formula & system & method & remark & result \\
\hline
fluorinated (-111) surface of monoclinic HfO2 with 18.3 F atoms per nm² & surface F atom (bonded to 2 Hf; 0.3 Å below the adsorbate-free surface's top heavy atom; one of 2 alike) beside intact adsorbed MgCp2, coverage 0.76 per nm² & r2SCAN on r2SCAN+rVV10 geometries & the surface is metastable, as it has a lower form; partly dissociated, with a bond stretched by over 18%; a bond of the surface opens & atoms-in-molecules (AIM) charge on F in the ground state -0.70 e; final-state partial charge on F from Bader analysis, including the charge of the core hole 0.00 e; highest minus lowest initial-state F 1s core-level shift (CLS) among like atoms 0.20 eV \\
AlN(10-10), with one F on each top Al and one H on each top N & surface F atom (bonded to B of the adsorbate; 1.1 Å above the adsorbate-free surface's top heavy atom) beside reacted BCl3 (split into BCl2F (with F from the slab, with no bond to the surface) and Cl (on Al)), coverage 1.08 per nm² & r2SCAN on r2SCAN+rVV10 geometries & other products may be lower & atoms-in-molecules (AIM) charge on F in the ground state -0.84 e; final-state partial charge on F from Bader analysis, including the charge of the core hole -0.04 e \\
hydroxylated (010) face of beta-Ga2O3 bearing 5.8 terminal and 5.8 bridging OH groups per square nanometer & F atom (bonded to Mo, and to Ga of the surface; one of 3 alike) of intact adsorbed MoF6, coverage 0.73 per nm² & r2SCAN on r2SCAN+rVV10 geometries & at best metastable, as a reacted form is lower; a bond of the surface opens & atoms-in-molecules (AIM) charge on F in the ground state -0.68 e; final-state partial charge on F from Bader analysis, including the charge of the core hole -0.01 e; increase in the adsorbate's Bader electron population with the core hole (an overestimate of the charge transfer) 0.27; highest minus lowest initial-state F 1s core-level shift (CLS) among like atoms 0.65 eV \\
fluorinated wurtzite ZnO(10-10), with 11.9 F per nm² & surface F atom (bonded to 3 Zn; 1.3 Å below the adsorbate-free surface's top heavy atom) beside reacted MoF6 (split into F5MoO (with O from the slab, on Zn) and F (on Zn)), coverage 0.75 per nm² & r2SCAN on r2SCAN+rVV10 geometries & the surface is metastable, as it has a lower form; other products may be lower & atoms-in-molecules (AIM) charge on F in the ground state -0.76 e; final-state partial charge on F from Bader analysis, including the charge of the core hole -0.04 e \\